Computed values

- Rh2CuGe [Fm-3m]: HSEsol+SOC density of states within about 0.2 eV of the Fermi level 0.266 states/eV per atom, mean Fermi velocity 7.488 10⁵ m/s